Simulation summary

Formula, Space group, Functional, Result
Ag2HgSe2, P21/c, "the study of doping limits (r2SCAN, against HSE06's band edges)", E_C − E_F at the n-type doping limit -0.23 eV
SnGe2Si, I-42d, "the study of doping limits (r2SCAN, against HSE06's band edges)", E_C − E_F at the n-type doping limit -0.33 eV; p-type dopability limit above the valence band edge -1.38 eV
Al6Ge5, R-3c, "the study of doping limits (r2SCAN+rVV10, against HSE06's band edges)", E_C − E_F at the n-type doping limit 0.10 eV; p-type dopability limit above the valence band edge -0.29 eV
Hg5In2S8, I-4m2, "the study of doping limits (r2SCAN, against HSE06's band edges)", E_C − E_F at the n-type doping limit -0.41 eV; p-type dopability limit above the valence band edge 1.05 eV
Ra4ZrO6, R-3c, "the study of doping limits (r2SCAN, against HSE06's band edges)", E_C − E_F at the n-type doping limit 0.19 eV
SrBe2N2, I4/mcm, "the study of doping limits (r2SCAN, against HSE06's band edges)", "E_C − E_F at the n-type doping limit -0.93 eV; p-type dopability limit above the valence band edge 0.41 eV; higher of the two doping limits, each measured into the gap from its band edge 0.41 eV"
CdAs2, P43212, "the study of doping limits (r2SCAN, against HSE06's band edges)", E_C − E_F at the n-type doping limit -0.11 eV; p-type dopability limit above the valence band edge -0.19 eV
AgAlSnSe4, I-4, "the study of doping limits (r2SCAN+rVV10, against HSE06's band edges)", E_C − E_F at the n-type doping limit 0.70 eV; p-type dopability limit above the valence band edge 0.56 eV
Al2CS, I-42d, "the study of doping limits (r2SCAN, against HSE06's band edges)", E_C − E_F at the n-type doping limit -0.78 eV; p-type dopability limit above the valence band edge 1.16 eV; doping limit (lesser of n-type and p-type) -0.78 eV
KSn3As3, Pnma, "the study of doping limits (r2SCAN+rVV10, against HSE06's band edges)", E_C − E_F at the n-type doping limit -0.14 eV; p-type dopability limit above the valence band edge -0.53 eV
CdZn4O5, I-4m2, "the study of doping limits (r2SCAN, against HSE06's band edges)", E_C − E_F at the n-type doping limit -1.69 eV; p-type dopability limit above the valence band edge 0.12 eV; doping limit (lesser of n-type and p-type) -1.69 eV
SrPH, R3m, "the study of doping limits (r2SCAN, against HSE06's band edges)", E_C − E_F at the n-type doping limit 0.33 eV; p-type dopability limit above the valence band edge -0.03 eV